A neutral Fe vacancy in Fe2CoAl (P4/mmm) (32-atom cell, from the pure elements) was studied in SevenNet-0 (machine-learned potential), where its defect formation energy equals 1.26 eV.
A neutral N vacancy (next to 1 Mg and 3 Sn) in MgSnN2 (P3m1) (under -2% of biaxial strain in the (0001) plane, 36-atom cell, from the pure elements) was studied in r²SCAN+rVV10 (remark: doubtful: it includes the strain energy of another functional's geometry), where its defect formation energy equals 2.20 eV.
Within GGA-PBEsol, a neutral Si vacancy defect (Vac_{Si}) (site 4 of 7) in ordered Ge₀.₃Si₀.₇ (R3m) (40-atom cell, Si-rich) is found to have a defect formation energy of 2.98 eV.
Within RPBE, neutral interstitial O (Oᵢ) in tantala (Cmmm) (28-atom cell, O-rich) (remark: doubtful: it includes the strain energy of another functional's geometry) is found to have a defect formation energy of 1.05 eV.
Within PBE+D3(BJ), a neutral Nb vacancy defect (Vac_{Nb}) in NbWS₄ (P6̄m2) (24-atom cell, from the pure elements) is found to have a defect formation energy of 5.77 eV.
Within r²SCAN, a neutral Ge-on-Si antisite (site 1 of 5) in W3MoGeSi7 (Pmm2) (24-atom cell, from the pure elements) is found to have a defect formation energy of 0.73 eV.
Within PET-MAD-S 1.6 (machine-learned potential), a neutral vanadium antisite on the P site in ZrVP (Pnma) (24-atom cell, from the pure elements) is found to have a defect formation energy of 4.56 eV.
Within rSCAN, the neutral H interstitial (Hᵢ) in ordered Sn₀.₁₂₅Si₀.₈₇₅ (R3m) (32-atom cell, Sn-rich) (remark: doubtful: it includes the strain energy of another functional's geometry) is found to have a defect formation energy of 1.51 eV.
A neutral Ga vacancy (site 4 of 4) in Ga4Se3S (P3m1) (32-atom cell, from the pure elements) was studied in PBE+D3(BJ), where its defect formation energy equals 2.51 eV.
Neutral interstitial N (Nᵢ) in ordered In₀.₅Al₀.₅N (P3m1) (36-atom cell, from the pure elements) was studied in PET-OMat-S (machine-learned potential), where its defect formation energy equals 2.79 eV.
Within MACE-MPA-0 (machine-learned potential), a neutral P antisite on the Ga site (P_{Ga}) (next to 1 As and 3 P) in CuPt-ordered GaP₀.₅As₀.₅ (28-atom cell, from the pure elements) is found to have a defect formation energy of 2.11 eV.
Within SevenNet-l3i5 (machine-learned potential), a neutral Se antisite on the S site (Se_{S}) (site 1 of 3) in CdBe₄S₃Se₂ (R3m) (40-atom cell, from the pure elements) is found to have a defect formation energy of 0.41 eV.